Simulation summary

We ran r²SCAN on KLiTe in P63/mmc, #194 and found that its ε∞ (r2SCAN) is 4.01. We ran r²SCAN on rorisite (CaClF) and found that its ε∞ (r2SCAN) is 2.89. When CsLuO2 in P63/mmc, #194 is calculated with r²SCAN, the ε∞ (r2SCAN) is 3.93. When LiAlS2 in I-42d, #122 is calculated with r²SCAN, the ε∞ (r2SCAN) is 3.99. When SrLa2H8 in I4/mmm is calculated with r²SCAN, the ε∞ (r2SCAN) is 6.50. We ran r²SCAN on HeCs2SiF6 in Fm-3m, #225 and found that its ε∞ (r2SCAN) is 1.98. When Tl2HgGeS4 in I-42m is calculated with r²SCAN, the ε∞ (r2SCAN) is 7.54. We ran r²SCAN on thortveitite (Sc2Si2O7) in C2/m and found that its ε∞ (r2SCAN) is 3.33.